Calculated properties

first intermediate in the aqueous cleavage of the B-N bond of B(NH2)(OH)-NHB(NH2)2 (a cluster model of boron nitride) by H3PO4, 3 further explicit waters, etchant at 1 mol/L, associative path; at this point: adduct | ωB97M-V/SMD//B3LYP-D4 | B-N Wiberg bond order (bond to the leaving group) 0.83 | intrinsic atomic orbital charge on the central B 0.82 e | intrinsic atomic orbital charge on the leaving N -0.84 e